{"formula": "Lu₁₄Si₁₄O₄₇", "sg": "No. 12", "xc": "DFT (r2SCAN)", "magnetic moment [μ_B/atom]": 0.00}
{"formula": "NaSr2YCu2Zn2", "sg": "P-6m2", "xc": "r²SCAN+rVV10", "bulk modulus B [GPa]": 22}